Computed values

At the harmonic transition-state theory on optB88-vdW//rev-vdW-DF2 level, the reaction Al(Me-amd)* → Al* + Me-amd* on Ru(10-15) (Me-amd: N,N'-dimethylacetamidinate) (remark: the same calculation in rev-vdW-DF2 missed its lab check on barriers) shows a log10 of the forward rate coefficient in s⁻¹ at 200 °C of 10.1, a log10 of the forward rate coefficient in s⁻¹ at 300 °C of 10.7, a log10 of the forward rate coefficient in s⁻¹ at 400 °C of 11.1 and a lg(k_rev/s⁻¹) at 300 °C, site-normalised, unit coverages of 7.6.